Computed values

We ran r²SCAN on VWNi₈ (space group Pmmm, No. 47) and found that its lattice constant a is 2.539 Å, its lattice constant b is 3.541 Å, its lattice constant c is 12.48 Å, its density is 10.42 g/cm³ and its mean distance to the nearest neighbour is 2.459 Å.
We ran LDA on MnNi6 (space group C2/m) and found that its net moment is 0.71 μB per atom.